Simulation summary

When ordered HfS$_{1.5}$Se$_{0.5}$ [#12] is calculated with AK13 (remark: doubtful), the effective mass of electrons is 0.60 m0.
We ran DFT-r2SCAN on CdKClBr$_2$ [#11] and found that its effective mass of electrons is 0.41 m0.